First-principles data

When tetragonal SrPb3O4 (I4mm) is calculated with HSE06 hybrid DFT, the lattice constant a is 5.779 Å, the lattice constant c is 10.38 Å, the density is 7.409 g/cm³ and the mean distance to the nearest neighbour is 2.309 Å.

We ran r2SCAN meta-GGA on tetragonal NiCu4 (I4/m) (using the TiCu4 cell parameters) and found that its density of states within about 0.2 eV of the Fermi level is 0.447 states/eV per atom.